| crystal | space group | system | theory | remark | calculated band gap [eV] | measured |
|---|---|---|---|---|---|---|
| HfAuMn | I4mm, no. 107 | cell parameters taken from HfPdMn | HISS | - | 0.00 | - |
| Cd3S2Se | R3m, no. 160 | - | HSE06 hybrid DFT | - | 1.73 | - |
| Nb2CSe2 | R-3m, no. 166 | cell parameters taken from Nb2CS2 | BEEF-vdW | - | 0.00 | - |
| Ba5Sb2OSe | P4/mmm, no. 123 | - | HSE06 hybrid DFT | - | 1.17 | - |
| SmCo2P2 | I4/mmm, no. 139 | +1.6% axial strain in the [001] direction | BEEF-vdW | - | 0.00 | - |
| AuCuIn | P-6m2, no. 187 | - | DFT-LDA | - | 0.00 | - |
| FeS | P-6m2 | - | MS-PBEl | not the ground state | 0.00 | FeS (P-62c): band gap = 0.1 eV (p-type) |
| MnFePtCo | Imm2, no. 44 | -1.2% axial strain in the [100] direction | r2SCAN meta-GGA | - | 0.00 | - |
| Ca4HfPtO8 | P2/m, no. 10 | ε_biax = -4.5% in the (010) plane, all other strains zero | HSE06 hybrid DFT | - | 2.89 | - |
| RbAu3S2 | C2/m, no. 12 | - | TPSSh | - | 2.16 | - |
| Ti3VN4 | Cmmm | -1.5% biaxial strain in the (001) plane | DFT-LDA | - | 0.00 | - |
| HfAl3C2N2 | C2/m | - | HSE06 hybrid DFT | - | 0.00 | - |
| HfNiGe | P4/nmm, no. 129 | cell parameters taken from TaNiGe | r2SCAN meta-GGA | - | 0.00 | - |
| alpha-krypton(II) fluoride | I4/mmm, no. 139 | - | r2SCAN meta-GGA | - | 3.52 | - |
| NbSe2Cl2 | - | sheet, +2% uniaxial strain in its plane, at right angles to a shortest lattice vector, other dimensions held | HLE17 | - | 1.36 | - |
| In3AlSb4 | R-3m | - | HSE06 hybrid DFT | - | 0.00 | - |